Calculated properties

LiUO3 (space group R-3c) by HSE06 hybrid DFT -> calculated energy gap 3.43 eV